Mg_Si point defect in suspended monolayer MoSi2N4 | dielectric-dependent range-separated hybrid r2SCAN (remark: an unsure charge correction; such values missed their lab check) | (1-/2-) double acceptor level above the valence band: 1.58 eV | (1-/2-) double acceptor level below the conduction band: 1.27 eV | defect level ε(-1/-2) with respect to the vacuum level: -4.45 eV
NH2 + O⁺ + 2e⁻ channel in the electron ionization of gas-phase H2NO | CCSD(T)//ωB97X-D3(BJ) (remark: not checked against measurements) | thermochemical onset at 0 K: 17.20 eV
Rh(acetylacetonato)3 on (111)-oriented Rh with predeposited O at an areal density of 5.1 atoms/nm², 1.57 nm² cell, acac: acetylacetonate | optB88-vdW//rev-vdW-DF2 (remark: the same calculation in rev-vdW-DF2 missed its lab check on clean surfaces) | adsorption energy (negative values indicate binding): -1.75 eV | change in adsorbate binding energy from the clean surface (positive = weakened, negative = strengthened): 0.77 eV
C2H5 adlayer on Al-terminated Al3Ti(110), lateral cell area: 1.4 nm² | optB88-vdW//rev-vdW-DF2 (remark: not checked against measurements; the surface itself rearranges; may be far too high, as forms that rebuild the surface were set aside) | average formation energy per adsorbate with respect to CH4 and H2 gases, 8.6 adsorbates/nm²: 1.51 eV
TaAs [No. 109], substrate-free layer, 0.59 nm thick, parallel to the (001) plane, 4 atomic planes, top and bottom surfaces differ, upper one terminated by Ta | PBEsol on rescaled r2SCAN geometries (remark: this method missed its lab check on elements' work functions) | mean work function φ (upper and lower surfaces): 4.44 eV
amorphous WO3 slab with a surface OH density of 4.1 per nm², modeling the native oxide on tungsten, reaction O-H* + RuCpEt(CO)2 → O-Ru(C5H5)(CO)2* + C2H6 (RuCpEt(CO)2 = dicarbonyl(cyclopentadienyl)(ethyl)ruthenium), A = 1.46 nm², P = 10 Pa | transition-state theory on r2SCAN+rVV10 (remark: not checked against measurements; one patch of a glass that a learned potential made) | activation energy from the local Arrhenius slope for gaseous product desorption at 250 °C: 0.19 eV | base-10 logarithm of the Arrhenius A factor for release of the gaseous product from the surface, in s⁻¹, at 250 °C: 13.8 | log10 of the rate coefficient for desorption of the gaseous product in s⁻¹ at 250 °C: 12.0
SrZn2Ge2 [I4/mmm], r2SCAN structure | DFT-PBEsol | (ρ₀λ)_a, constant mean free path: 22.5 ×10⁻¹⁶ Ω m² | c-axis ρ₀λ figure of merit in the constant-mean-free-path approximation: 30.0 ×10⁻¹⁶ Ω m² | constant-mean-free-path ρλ (harmonic mean over the three principal axes): 24.6 ×10⁻¹⁶ Ω m²
β-Si3N4, chromium atom occupying a silicon lattice site (Cr_Si) | hybrid DFT (HSE06) | nearest-neighbour Cr–N distance, charge state +1: 1.76 Å | displacement of Cr from the lattice site in charge state +1: 0.04 Å | nearest-neighbour Cr–N distance, charge state 0: 1.79 Å | displacement of Cr from the lattice site in charge state 0: 0.07 Å | nearest-neighbour Cr–N distance, charge state -1: 1.88 Å | displacement of Cr from the lattice site in charge state -1: 0.11 Å